{"compound": "H3SBr", "space_group": "R3m, #160", "system": "ε_[1-100] = +3%, uniaxial", "method": "PBEsol+D4", "lowest optical phonon frequency at Γ (imaginary shown as negative) [1/cm]": 107.8}
{"compound": "NiCu2SiO4", "space_group": "P2/m, #10", "system": "ε_[001] = +1.6%, uniaxial", "method": "PBE0", "lowest optical phonon frequency at Γ (imaginary shown as negative) [1/cm]": 109.3}
{"compound": "W3Te5S", "space_group": "Cm, #8", "method": "optB88-vdW", "lowest optical phonon frequency at Γ (imaginary shown as negative) [1/cm]": 44.18}
{"compound": "Sr2ThCu2S5", "space_group": "C2/m", "method": "r²SCAN", "lowest optical phonon frequency at Γ (imaginary shown as negative) [1/cm]": 54.80}